Simulation summary

r²SCAN run on Cu5Au4Al (space group P-1, No. 2) finished: G-modulus = 36 GPa, E-modulus = 99 GPa
GGA-PBEsol run on ZrTiC2 (space group R-3m, No. 166) finished: G-modulus = 173 GPa, E-modulus = 421 GPa
r²SCAN+rVV10 run on SmSb3Se6 (space group P21/m) finished: G-modulus = 15 GPa, E-modulus = 38 GPa
r²SCAN run on Sc5Ti3N8 (space group R-3m, No. 166) finished: G-modulus = 189 GPa, E-modulus = 450 GPa
r²SCAN run on CaMgAu5 (space group I-4m2, No. 119) finished: G-modulus = 24 GPa, E-modulus = 67 GPa
r²SCAN run on W5Re (space group Cmmm) finished: G-modulus = 163 GPa, E-modulus = 420 GPa
r²SCAN run on ScFe15Pt40 (space group P1, No. 1) finished: G-modulus = 67 GPa, E-modulus = 183 GPa
r²SCAN+rVV10 run on K6OTe2 (space group P-3m1) finished: G-modulus = 12 GPa, E-modulus = 31 GPa